Computed values

| Formula | Space group | Case | Method | Result |
|---|---|---|---|---|
| Na7TaO6 | R3 | (2-1-16) surface | r2SCAN | surface energy 0.6 J/m² |
| trigonal InGeSi | #164 | - | r2SCAN | density 5.07 g/cm³ |
| BiSc2O5 | P21/c | - | r2SCAN+rVV10 | volume 13 Å³ per atom |
| MgB2O3F2 | P21 | - | r2SCAN | density 3.20 g/cm³; energy above competing phases 136 meV/atom; cohesive energy 5.92 eV/atom |